Calculated properties

compound, space group, case, functional, remark, result, lab value
BaSrAuGa, F-43m, -, r2SCAN+rVV10, -, E_form -0.50 eV per atom, -
"Ge(111) with 1/3 ML each of As, Br and H under +0.5% strain", -, -, VASP (PBE), counted from the hydrogen-terminated face, induced surface stress Δσ_s 0.962 N/m, -
(101)-oriented ErPt2Si2 surface, I4/mmm, -, DFT-r2SCAN, -, E_surf 1.44 J m-2, -
Ag2ZnI4, Fddd, -, r2SCAN+D4, -, magnetization M 0.00 Bohr magnetons per atom, -
(211)-oriented B2 NiGa surface, -, no spin, DFT-r2SCAN, -, work function Φ 4.74 eV, -
rock-salt SrO, -, -, DFT-r2SCAN, -, E_form -2.98 eV per atom, formation enthalpy = -3.06 eV/atom (298 K)
Rh3Ga3Ge4, Im-3m, (111) surface, RPBE, -, RPBE-calculated carbon adsorption energy ΔE_C* 3.67 eV; adsorption energy of CH3 calculated with the RPBE functional 0.74 eV; difference in adsorption energy (C minus CH3) calculated with the RPBE functional 2.93 eV, -
CaY4Pd2Bi, I4/mcm, -, DFT-r2SCAN, -, E_form -0.75 eV per atom, -